Calculated properties

## CGeSi<sub>14</sub> (P-4m2, #115)
DFT (PBEsol) results
lattice constant a: 7.516 Å
lattice constant c: 5.285 Å